## Zn4Cr3V(P2O7)4 (space group P1)
r²SCAN+U results
remark: the magnetic order is undecided
largest site-resolved magnetic moment: 3.15 μ_B
magnetization: 0.17 T
energetic preference for ferromagnetism over the lowest-lying alternative ordering: 0.0 meV per magnetic atom

## Sr2NiRh2 (space group Cmce)
r2SCAN results
remark: the magnetic order is undecided
largest site-resolved magnetic moment: 0.72 μ_B
magnetization: 0.00 T
magnitude of the spin polarisation P at the Fermi energy: 0.00 %
energetic preference for ferromagnetism over the lowest-lying alternative ordering: -4 meV per magnetic atom

## Ba6Ga2O (space group P21/c)
r2SCAN results
remark: the magnetic order is undecided
largest site-resolved magnetic moment: 0.05 μ_B
magnetization: 0.04 T
magnitude of the spin polarisation P at the Fermi energy: 2 %

## MnFeGa2 (space group I4/mmm)
r2SCAN results
largest site-resolved magnetic moment: 3.44 μ_B
magnetization: 0.00 T
magnitude of the spin polarisation P at the Fermi energy: 0.00 %
energetic preference for ferromagnetism over the lowest-lying alternative ordering: -37 meV per magnetic atom

## Mo2Ni3Si Laves phase
r2SCAN results
remark: the magnetic order is undecided
largest site-resolved magnetic moment: 0.43 μ_B
magnetization: 0.24 T
magnitude of the spin polarisation P at the Fermi energy: 18 %
energetic preference for ferromagnetism over the lowest-lying alternative ordering: 0.0 meV per magnetic atom

## La4InSb2 (space group I-42d)
r²SCAN+rVV10 results
remark: the magnetic order is undecided
largest site-resolved magnetic moment: 0.07 μ_B
magnetization: 0.03 T
magnitude of the spin polarisation P at the Fermi energy: 10 %
energetic preference for ferromagnetism over the lowest-lying alternative ordering: 1 meV per magnetic atom

## Tc-Co-Ga compound TcCo5Ga4 (space group P4/mmm)
r2SCAN results
largest site-resolved magnetic moment: 1.54 μ_B
magnetization: 0.44 T
magnitude of the spin polarisation P at the Fermi energy: 13 %

## magnesium manganese oxide Mg8Mn3O11 (space group R-3m)
r2SCAN results
largest site-resolved magnetic moment: 4.19 μ_B
magnetization: 0.00 T
energetic preference for ferromagnetism over the lowest-lying alternative ordering: -68 meV per magnetic atom

## manganese ruthenium silicide Mn4RuSi3 (space group P-31m)
r2SCAN results
largest site-resolved magnetic moment: 3.37 μ_B
magnetization: 1.46 T
magnitude of the spin polarisation P at the Fermi energy: 20 %
energetic preference for ferromagnetism over the lowest-lying alternative ordering: 26 meV per magnetic atom

## vanadium chromium silicide V2Cr3Si3 (space group Ibam)
r2SCAN results
largest site-resolved magnetic moment: 2.25 μ_B
magnetization: 0.00 T
magnitude of the spin polarisation P at the Fermi energy: 0.00 %
energetic preference for ferromagnetism over the lowest-lying alternative ordering: -52 meV per magnetic atom

## Ti-Pb compound Ti4Pb (space group I4/m)
r2SCAN results
largest site-resolved magnetic moment: 0.76 μ_B
magnetization: 0.00 T
magnitude of the spin polarisation P at the Fermi energy: 0.00 %
energetic preference for ferromagnetism over the lowest-lying alternative ordering: -40 meV per magnetic atom

## MnCuAl2 (space group I4/mmm)
r2SCAN results
largest site-resolved magnetic moment: 3.08 μ_B
magnetization: 0.00 T
magnitude of the spin polarisation P at the Fermi energy: 0.00 %
energetic preference for ferromagnetism over the lowest-lying alternative ordering: -153 meV per magnetic atom

## LaMn3Fe4O12 (space group Im-3)
r²SCAN+U results
largest site-resolved magnetic moment: 3.95 μ_B
magnetization: 0.00 T
energetic preference for ferromagnetism over the lowest-lying alternative ordering: -130 meV per magnetic atom

## Sr2GdMoO6 (space group P21/c)
r2SCAN results
remark: the magnetic order is undecided
largest site-resolved magnetic moment: 6.84 μ_B
magnetization: 0.66 T
energetic preference for ferromagnetism over the lowest-lying alternative ordering: 1 meV per magnetic atom

## Mn(BF4)F (space group C2/c)
r²SCAN+U results
largest site-resolved magnetic moment: 4.12 μ_B
magnetization: 0.00 T
energetic preference for ferromagnetism over the lowest-lying alternative ordering: -10 meV per magnetic atom

## manganese tin oxide MnSn15O32 (space group Fmmm)
B3LYP results
remark: the magnetic order is undecided
largest site-resolved magnetic moment: 2.68 μ_B
magnetization: 0.06 T